Calculated properties

We ran one-shot HSE06 on r2SCAN+rVV10 orbitals and geometries on a free-standing (100) slab of polar orthorhombic (Pca21) Hf0.5Zr0.5O2 with 6 cation layers (polar axis c, Hf and Zr in alternate planes, at -1.5% biaxial strain, bare) (remark: not checked against measurements) and found that its surface energy γ (mean of both faces, relative to the equally strained crystal) is 1.46 J/m^2, its energy above the unstrained bulk P21/c phase is 464.8 meV per cation and its bulk energy change from the unstrained monoclinic (P21/c) phase to the parent crystal at the slab's strain is 88.0 meV per cation.
We ran GGA-PBEsol on Mn at the Σ9 (221)[1-10] symmetric tilt grain boundary in fcc Cu (substituting for Cu, 2.61 solute atoms per nm²) and found that its Mn impurity moment is 3.69 μB.
When Th solute at the Σ7(321)[-111] STGB of fcc Ir (most stable site, one solute atom per 0.83 nm²) is calculated with r²SCAN, the nearest Ir neighbor distance of the Th solute is 2.65 Å, the Bader charge on the Th solute atom is 1.80 e and the site volume of the Th solute from Voronoi tessellation is 18.1 Å³.
When V_Si in zinc-blende Si0.5Ge0.5 (an ordered alloy, charge -2, spin 1, about C3v symmetry, nucleus: Si with 4 Ge at 2.40 Å, 6.2 Å from the atom with the most spin, mean of 3 alike) is calculated with PBEsol on HSE06 geometries (remark: the ground state is unsure; the isotropic part lacks core polarization), the A_iso(²⁹Si) is -4.46 MHz and the ²⁹Si anisotropic hyperfine parameter b (with A∥ = a + 2b) is -0.62 MHz.
When Ge (space group Fd-3m) (in biaxial tension in (110), equal strains in the plane, free along its normal) is calculated with r²SCAN, the small-strain biaxial modulus is 169 GPa.
We ran scalar-relativistic MP2 on an isolated pair of neutral P and Ir atoms (lowest electronic state found, relative to the separate atoms) (remark: not checked against measurements) and found that its energy relative to the separated atoms at R = 0.5 Å is 1623.6 eV, its energy relative to the separated atoms at R = 0.6 Å is 896.6 eV, its energy relative to the separated atoms at R = 0.7 Å is 529.9 eV and its energy relative to the separated atoms at R = 0.8 Å is 323.5 eV.
When the reaction InH3* → In vacancy + InH3(g) at a top In atom (originally bonded to 6 F) on InF3(01-12) surface (1.17 nm² cell) is calculated with rev-vdW-DF2//r2SCAN+rVV10 (remark: not checked against measurements; a state may be metastable), the E_des of the etch product is 2.80 eV.
When an F atom (bonded to C; F-C 1.34 Å; one of 3 alike) of intact adsorbed hexafluoroacetylacetone (enol) on clean Ru(0001) surface (coverage 0.99 per nm²) is calculated with PBEsol ΔSCF on r2SCAN+rVV10 geometries (remark: its lab check passed, but had no case like this), the EB(F 1s) (EF = 0, calibrated to one experimental line) is 687.50 eV.
We ran HSE06 ΔSCF on r2SCAN geometries on a Ga atom (neighbours O at 1.84, 1.86, 1.89 and 1.97 Å; nearest metal Zn at 3.02 Å; 2.04 Å from the defect) at an O vacancy (charge +2; the missing O was bonded to 2 Ga and 1 Zn; nearest metals Ga at 1.9 Å, Ga at 2.0 Å, Zn at 2.2 Å, Zn at 3.1 Å and Ga at 3.2 Å) in amorphous GaZnO_x (Ga/Zn = 1/1) (remark: not checked against measurements; a learned potential made the glass; without the cell's charged background, about 0.2 eV higher per unit of positive charge) and found that its XPS chemical shift ΔEb of the Ga 2p level relative to its mean in the defect-free film is 0.85 eV.
We ran harmonic transition-state theory on rev-vdW-DF2 on the reaction AlH3(N(CH3)3)* → AlH2(N(CH3)3)* + H* on Ni(111) (remark: this method missed its lab check on barriers; it probably has a faster way to split) and found that its log10 of the forward rate constant in s⁻¹ at 200 °C is 13.0, its log10 of the forward rate constant in s⁻¹ at 300 °C is 13.1, its log10 of the forward rate constant in s⁻¹ at 400 °C is 13.1, its log10 kb (s⁻¹ per site, unit coverages) at 300 °C is 11.1 and its log10 of the reactive sticking probability at 300 °C is 0.0.
We ran scalar-relativistic LDA on a pair of neutral Tc and Ir atoms in vacuum (lowest electronic state found, classical scattering by the repulsive part of the potential, by centre-of-mass energy) (remark: not checked against measurements) and found that its σm at 100 eV is 4.75 Å², its σm at 300 eV is 3.28 Å², its σm at 1000 eV is 1.98 Å² and its σm at 3000 eV is 1.12 Å².
We ran LAK ΔSCF on r2SCAN geometries on an O atom (neighbours Ga at 1.82 Å (which has 4 O), In at 2.11 Å (6 O), In at 2.14 Å (5 O); 3.94 Å from the defect) at interstitial H (charge -1; as H on metal; nearest metals In at 1.8 Å, Ga at 2.3 Å, Ga at 2.9 Å, In at 3.0 Å and Ga at 3.2 Å) in amorphous InGaO_x (In/Ga = 1/1) (remark: not checked against measurements; a learned potential made the glass; usually not the lowest form at this charge; without the cell's charged background, about 0.2 eV higher per unit of positive charge) and found that its XPS chemical shift ΔEb of the O 1s level relative to its mean in the defect-free film is -0.30 eV.
We ran scalar-relativistic r2SCAN on a pair of neutral C and Br atoms in vacuum (lowest electronic state found, relative to the separate atoms) (remark: not checked against measurements) and found that its energy relative to the separated atoms at R = 0.9 Å is 63.24 eV, its energy relative to the separated atoms at R = 1 Å is 37.02 eV, its energy relative to the separated atoms at R = 1.1 Å is 20.45 eV, its energy relative to the separated atoms at R = 1.2 Å is 10.19 eV, its energy relative to the separated atoms at R = 1.3 Å is 3.957 eV and its energy relative to the separated atoms at R = 1.4 Å is 0.255 eV.
We ran r2SCAN+rVV10 on a slab model of the orthorhombic Pbcn ZrO2 (110) surface (free-standing, 2 cation layers) (indexed on a 5.0 × 5.6 × 5.2 Å cell, bare, held to its symmetry) (remark: not checked against measurements; keeps its phase only while its symmetry is held; rough) and found that its triplet energy relative to the singlet is 4.7 eV.
When a Si atom (in C3H9Si; bonded to 3 C, and to Si of the surface) of reacted SiMe3F (split into C3H9Si (on Si) and F (on Si)) on bare Si(100), with buckled dimers (p(2×2)) (coverage 0.85 per nm²) is calculated with r2SCAN+rVV10 (remark: other products may be lower), the minimum Si–C bond length is 1.87 Å, the d_max(Si–C) is 1.88 Å, the Si–Si(surface) bond distance is 2.35 Å and the vertical distance above the highest heavy atom of the adsorbate-free surface is 1.9 Å.
When a Si dangling bond (backed by two O and one Ge) near the interface of SiO2 on Ge(001) (1.1 Å into the amorphous SiO2 from interface 2, total charge +1, reaction: Si-H + H on an anion → bare Si + H2) is calculated with HISS (remark: one path at one site in one model; the bonds that change differ from those named; the same calculation in HSE06 missed its lab check), the activation energy for the reverse reaction, Ea,r is 1.31 eV.
We ran transition-state theory on optB88-vdW//r2SCAN+rVV10 on MoO2Cl2 adsorbed on a full inhibitor layer of (dimethylamino)trimethylsilane (bound by SiMe3(NMe2) + H* → SiC3H9* + C2H7N; 2.7 per nm²), less one molecule per cell, on amorphous WO3 with an OH density of 4.1 nm⁻², as a model of native W oxide (1.46 nm² cell) (remark: not checked against measurements; one patch of a glass that a learned potential made; with estimated vibrations) and found that its Arrhenius activation energy for molecular desorption (400 °C) is 0.81 eV, its decadic logarithm of the molecular desorption rate constant in s⁻¹ at 250 °C is 10.2, its decadic logarithm of the molecular desorption rate constant in s⁻¹ at 400 °C is 12.0 and its decadic logarithm of the molecular desorption rate constant in s⁻¹ at 550 °C is 13.1.
We ran B3LYP-D4/C-PCM on the second transition state in the aqueous cleavage of the Si-C bond of Si(OH)2F-CH3 (a cluster model of a low-k organosilicate) by OH⁻ (3 further explicit waters, etchant at 1 mol/L, associative path; at this point: Si-C breaks and 2 H transfers) and found that its Si–C distance to the leaving group is 2.718 Å and its imaginary frequency (absolute value) is 347 cm-1.
We ran HSE on the B_Si-O_N associate in β-Si3N4 (space group P63/m) (charge -1, spin 1/2, on the N site with 3 Si at a mean 1.74 Å, about C1 symmetry, nucleus: O with 2 Si at 1.63 to 1.64 Å, part of the defect, 2.71 Å from the atom with the most spin) (remark: this charge is never the stable one) and found that its ¹⁷O principal hyperfine coupling constant (smallest in magnitude) is -6.91 MHz, its ¹⁷O principal hyperfine coupling constant (middle by magnitude) is -6.96 MHz, its largest-magnitude principal value of the ¹⁷O hyperfine tensor is -8.50 MHz and its core-polarization contribution to the ¹⁷O isotropic hyperfine coupling constant is 0.10 MHz.
We ran binary-encounter-Bethe (BEB) theory on Hartree-Fock orbitals with an ωB97M-V threshold on gaseous TeH(SH) (name: hydrido(sulfanyl)tellurium) (remark: not checked against measurements) and found that its total electron-impact ionization cross section at 10 eV is 0.322 Å², its total electron-impact ionization cross section at 12 eV is 1.21 Å², its total electron-impact ionization cross section at 15 eV is 2.87 Å², its total electron-impact ionization cross section at 20 eV is 5.34 Å², its total electron-impact ionization cross section at 30 eV is 8.10 Å² and its total electron-impact ionization cross section at 50 eV is 9.67 Å².
We ran HSE06 on r2SCAN geometries on an O atom (bonded to 1 In and 2 Zn; 2.55 Å from the defect) at an O vacancy holding one H (charge -1; as H on metal; the missing O was bonded to 1 In, 1 Ga and 2 Zn; nearest metals Zn at 1.7 Å, Zn at 1.8 Å, Ga at 1.8 Å, In at 2.6 Å and Zn at 3.3 Å) in a-InGaZnO4 cooled at a rate of 270 × 10¹² K/s (remark: such values missed their lab check; a learned potential made the glass; it may ionize in a larger cell; metals trap two of the electrons, and in HSE06 such forms are almost never as stable as charge +1) and found that its ¹⁷O QCC (C_Q) is 3.43 MHz.
When Co_Hf in m-HfO2 (charge -2, spin 3/2, about C1 symmetry, nucleus: O with 3 Hf at 2.10 to 2.19 Å and 1 Co at 2.22 Å, 2.22 Å from the atom with the most spin) is calculated with r2SCAN on HSE06 geometries, the ¹⁷O NQCC is -0.68 MHz and the Voronoi spin population of the atom is 0.031 electrons.
When the reaction O-H* + RuO4 → O-RuO3(OH)* at a full inhibitor layer of 1,2,4-triazole (bound by triazole + OH* → C2H2N3* + H2O; 3.4 per nm²), less one molecule per cell, on OH-terminated amorphous SiO2 (4.1 OH nm⁻²) (1.45 nm² cell) is calculated with r2SCAN+rVV10 (remark: one patch of a glass that a learned potential made; the slab has a lower form), the shorter active H-O distance in the transition state is 1.05 Å, the longer reacting H–O bond distance at the saddle point is 1.47 Å and the r‡(Ru–O) for the reacting atoms is 2.26 Å.
When diffusion of the Ti self-interstitial along the (113) twin boundary in C54 TiSi2 (with a the shortest axis and c the longest) is calculated with RPBE (remark: not checked against measurements; a path might leave an antisite behind; may depend on the cell's width), the migration energy along [1-10] is 1.62 eV, the Ea for in-plane migration perpendicular to [1-10] is 2.38 eV, the excess migration barrier over bulk for the easiest direction is 0.67 eV and the migration barrier in the easiest direction minus the bulk's, plus the segregation energy is -2.20 eV.